First-principles data

Task: estimate the r²SCAN+rVV10 result for ScCr₂As₂ [P3̄m1, #164].
Answer: calculated density 5.39 g/cc, energy relative to competing phases 135 meV/atom, crystal binding energy relative to isolated atoms 4.24 eV atom⁻¹ and density of states at the Fermi energy 0.55 per eV per atom

Q: What does r²SCAN give for a (001)-oriented surface of Li₅Fe₄CoAs₅ [P4/n, #85]?
A: The surface energy γ is 0.38 J/m².